Computed values

ZrTi₂N₃ [I4/mmm], neutral Ti_Zr, 30-atom cell
functional: GGA-PBEsol
density of states within about 0.4 eV of the Fermi level: 0.407 states/eV per atom